Calculated properties

Calculations on the gas-phase oxidative addition MoCp(CO)(NO) + CH3CH2I → Mo(C2H5)CpI(CO)(NO) with transition-state theory with Eckart tunneling on PW6B95-D3(BJ)//ωB97X-D3(BJ) (ωB97X-V for some structures) (remark: the same calculation in ωB97M-V missed its lab check on rates; may be far slower at low pressure; backside and radical paths weren't searched) yield a log10 of the high-pressure-limit rate constant (cm³ molecule⁻¹ s⁻¹) at 100 °C of -15.4, a log10 of the high-pressure-limit rate constant (cm³ molecule⁻¹ s⁻¹) at 200 °C of -15.4, a log10 of the high-pressure-limit rate constant (cm³ molecule⁻¹ s⁻¹) at 300 °C of -15.5 and a log10 of the high-pressure-limit rate constant (cm³ molecule⁻¹ s⁻¹) at 400 °C of -15.5.